Simulation summary

At the PBEsol+DMFT level, Fe₅AgGe₂ (Pn-3m, #224) (distant dopant pair) shows a largest screened d-shell local moment in the paramagnetic phase of 2.503 Bohr magnetons and a max. instantaneous d moment of 2.704 Bohr magnetons.
According to PBEsol+DMFT, Mo₂V₂S₅Te₃ (P3m1, #156) has a largest screened d-shell local moment in the paramagnetic phase of 0.648 Bohr magnetons and a max. instantaneous d moment of 1.923 Bohr magnetons.
At the PBEsol+DMFT level, NiAgRuCu2Al5 (Cm) shows a largest screened d-shell local moment in the paramagnetic phase of 0.064 Bohr magnetons, a max. instantaneous d moment of 1.373 Bohr magnetons and a quasiparticle mass enhancement 1/Z of 1.084.
At the PBEsol+DMFT level, Cr substituting for Ti in 1T-TiS2 (P-3m1) (1 in 9) shows a largest screened d-shell local moment in the paramagnetic phase of 2.908 Bohr magnetons and a max. instantaneous d moment of 3.179 Bohr magnetons.
At the PBEsol+DMFT level, Fe4CoNi3B4 (Amm2) shows a largest screened d-shell local moment in the paramagnetic phase of 1.163 Bohr magnetons and a max. instantaneous d moment of 2.039 Bohr magnetons.
At the PBEsol+DMFT level, the Mn_{Cd} defect in chalcopyrite CdSiP₂ (1-in-10 replacement) shows a largest screened d-shell local moment in the paramagnetic phase of 4.702 Bohr magnetons and a max. instantaneous d moment of 4.736 Bohr magnetons.
At the PBEsol+DMFT level, Mn₄ZnGa₁₉ (Cm, #8) shows a largest screened d-shell local moment in the paramagnetic phase of 1.597 Bohr magnetons and a max. instantaneous d moment of 2.412 Bohr magnetons.
At the PBEsol+DMFT level, the Na_{Sr} defect in LiSr₂RuO₆ (P2₁/c, #14) (1-in-8 replacement) shows a largest screened d-shell local moment in the paramagnetic phase of 0.354 Bohr magnetons and a max. instantaneous d moment of 1.725 Bohr magnetons.
At the PBEsol+DMFT level, Heusler NbCo2Al (Fm-3m) shows a largest screened d-shell local moment in the paramagnetic phase of 0.569 Bohr magnetons and a max. instantaneous d moment of 1.709 Bohr magnetons.
At the PBEsol+DMFT level, the (001) face of ScVSb (Pnma, #62) (t_film = 12.6 Å) shows a largest screened d-shell local moment in the paramagnetic phase of 1.337 Bohr magnetons, a max. instantaneous d moment of 2.391 Bohr magnetons and a quasiparticle mass enhancement 1/Z of 1.708.
At the PBEsol+DMFT level, the neutral Vac_{Fe} defect (site 1 of 4) in Fe₁₃Co₃ (P4/mmm, #123) (calculated in a cell of 32 atoms) shows a largest screened d-shell local moment in the paramagnetic phase of 2.240 Bohr magnetons and a max. instantaneous d moment of 2.602 Bohr magnetons.
According to PBEsol+DMFT, the Be_{Fe} defect in LiLa₂FeO₆ (R-3, #148) (1-in-4 replacement) (remark: not the ground state) has a largest screened d-shell local moment in the paramagnetic phase of 2.859 Bohr magnetons and a max. instantaneous d moment of 3.122 Bohr magnetons.
At the PBEsol+DMFT level, a (010) slab of TiTaO₄ (roughly 11 angstroms thick, using the ordered phase's crystallographic axes, outermost oxygen atoms replaced by sulfur) shows a largest screened d-shell local moment in the paramagnetic phase of 0.916 Bohr magnetons and a max. instantaneous d moment of 1.384 Bohr magnetons.
At the PBEsol+DMFT level, Rh₃CoGa₄ (P4/mmm, #123) shows a largest screened d-shell local moment in the paramagnetic phase of 0.330 Bohr magnetons and a max. instantaneous d moment of 1.414 Bohr magnetons.
According to PBEsol+DMFT, the Pb_{Ga} defect in Ta₂Fe₃Ga (P6₃/mmc, #194) (1-in-6 replacement) has a largest screened d-shell local moment in the paramagnetic phase of 1.135 Bohr magnetons and a max. instantaneous d moment of 2.050 Bohr magnetons.
At the PBEsol+DMFT level, the Mn_{Ti} defect (site 2 of 3) in Hf₄Ti₃C₃N₄ (R3m, #160) (Mn doping level: 11.1%) shows a largest screened d-shell local moment in the paramagnetic phase of 4.329 Bohr magnetons and a max. instantaneous d moment of 4.398 Bohr magnetons.